Computed values

HfSiC₂ in Pmc2₁, orthorhombic, -1.2% biaxial strain parallel to (001) | BLYP | volume: 13.4 Å³/atom